{"formula": "Ruddlesden-Popper Ba2SnO4", "sg": "I4/mmm", "case": "-3.6% biaxial strain in the (001) plane, other dimensions held", "xc": "CHGNet 0.3.0+D3(BJ) (machine-learned potential)", "lowest q = 0 optical phonon frequency ν_opt (minus sign if imaginary) [1/cm]": 71.62}
{"formula": "As6BGa5", "sg": "Cm, monoclinic", "xc": "GFN1-xTB (tight binding)", "V/N [Å3/atom]": 21.9}
{"formula": "Ge2SbBiTe5", "sg": "P3m1", "xc": "r2SCAN+rVV10", "calculated direct band gap [eV]": 0.566}
{"formula": "Mo3W5", "sg": "P2, monoclinic", "xc": "EAM (force field)", "lowest q = 0 optical phonon frequency ν_opt (minus sign if imaginary) [1/cm]": 96.51}
{"formula": "AlN3Sc2", "sg": "C2/m, monoclinic", "xc": "PET-OMAD-S (machine-learned potential)", "V/N [Å3/atom]": 10.2}
{"formula": "AlAsPTl", "sg": "Pmm2, orthorhombic", "xc": "HSE", "calculated E_gap [eV]": 0.85}
{"formula": "CGeSi10", "sg": "Cm, monoclinic", "xc": "GGA-PBE", "V/N [Å3/atom]": 18.9}
{"formula": "BGaN2", "sg": "R3m, rhombohedral", "case": "at 20 GPa", "xc": "GGA-PBEsol", "average electron effective mass [m0]": 0.42}
{"formula": "AuLi3", "sg": "Fm-3m, cubic", "xc": "revPBE+D3(BJ)", "density of states within about 0.2 eV of the Fermi energy [states/eV per atom]": 0.310, "mean Fermi velocity ⟨vF⟩ [10⁵ m/s]": 7.502, "GH [GPa]": 13.61, "Young's modulus (Voigt–Reuss–Hill average) [GPa]": 37.24, "elastic stiffness coefficient c11 [GPa]": 50.08, "elastic stiffness coefficient c12 [GPa]": 45.56}
{"formula": "YInN2", "sg": "P-3m1", "case": "at 6 GPa", "xc": "GGA-PBE", "calculated direct band gap [eV]": 0.999}
{"formula": "CdTe2Zn", "sg": "P-4m2, tetragonal", "case": "-3% biaxial strain in the (001) plane, other dimensions held", "xc": "GGA-PBE", "remark": "doubtful", "static dielectric constant ε0": 11.6}
{"formula": "Pt3Si8Ti5", "sg": "Pm, monoclinic", "xc": "r²SCAN", "V/N [Å3/atom]": 14.7}
{"formula": "HfS4V", "case": "2D sheet, -1.6% uniaxial strain in its plane, at right angles to a shortest lattice vector", "xc": "GGA-PBE", "work function Φ [eV]": 5.89}
{"formula": "Zr2S2SeTe", "case": "sheet, on the lattice of Mo2S2SeTe", "xc": "GGA-PBEsol", "density of states within about 0.2 eV of the Fermi energy [states/eV per atom]": 0.772}
{"formula": "Co2NiRuSi8", "sg": "R3m, rhombohedral", "xc": "AM05", "density of states within about 0.4 eV of the Fermi energy [states/eV per atom]": 0.322}
{"formula": "FeNi5", "sg": "P-3m1", "case": "at 8 GPa", "xc": "GGA-PBE", "calculated E_gap [eV]": 0.00}